First-principles data

near-interface V_O for SiO₂ on polar 4H-SiC faces, model 3, 0.7 Å into the amorphous SiO2 from interface 1, the Si face, (0001), of 4H-SiC against SiO2, total charge 0, reaction: among the atoms of Si-Si + H2, a step that breaks H-H and forms Si-H and Si-H by RPBE (remark: one path at one site in one model; a more direct path may be much lower; not checked against measurements) => activation barrier in the forward direction 1.43 eV, ETS − EFS 2.89 eV
amorphous In-Ga oxide (In:Ga = 3:1), O atom (bonded to 4 In; 3.02 Å from the defect) at an O vacancy with one H 3.2 Å away (charge -1; as H on metal; the missing O was bonded to 4 In; the metals nearest to the vacant site are In at 1.8 Å, In at 1.8 Å, In at 2.4 Å, In at 3.8 Å and In at 3.8 Å) by HSE06 on r²SCAN geometries (remark: such values missed their lab check; a learned potential made the glass; metals trap two of the electrons, and in HSE06 such forms are almost never as stable as charge +1) => ¹⁷O NMR quadrupolar coupling parameter C_Q -1.47 MHz
amorphous Al₂O₃ on single-layer WSe₂, O dangling bond (backed by two Al) (charge -1; 1.3 Å into the amorphous Al2O3 from the interface; nearest its centre are O at 0.0 Å, Al at 1.7 Å and Al at 1.7 Å) in a stack by PBEsol on HSE06+D3(BJ) geometries (remark: atoms' shifts narrowly missed their lab check; one small model of the interface) => mean initial-state O 1s core-level shift (CLS) in binding energy due to the defect for 2 atoms at 3.7 Å from its centre -0.60 eV, defect-induced Se 3d core-level binding-energy shift without final-state effects, for an individual atom 3.7 Å from the defect centre -0.17 eV, defect-induced Al 2p BE shift without final-state effects (one atom 3.8 Å from the defect center, lower signed value of the 2 site types there) -0.41 eV, initial-state Al 2p core-level shift (CLS) in binding energy due to the defect for a single atom at 3.8 Å from its centre (higher in value of 2 inequivalent sites there) -0.21 eV
low-cristobalite SiO₂(101) (single-silanol coverage: 4.9 nm⁻²), band of the torsion of OH bonded to Si (one mode per cell) at the reacting site before the step O-HfCl3* + HCOOH → O-HfCl2(O2CH)* + HCl (earlier: HfCl4 binds at O-H and loses Cl as HCl), 1.6 nm² surface cell by DFT-PBEsol (remark: such values missed their lab check in r2SCAN+rVV10) => harmonic vibrational wavenumber ν̃ 529 cm-1